[HSE06 hybrid DFT] C on Si's site near the interface of SiO2 on the polar faces of 4H-SiC, 0.9 Å into the amorphous SiO2 from interface 2, the C face, (000-1), of 4H-SiC against SiO2, at a site bonded to 1 C + 3 O (remark: one site in one model; this method missed its lab check): C-13 A_iso for the atom with the most unpaired spin in the -1 charge state = 95.3 MHz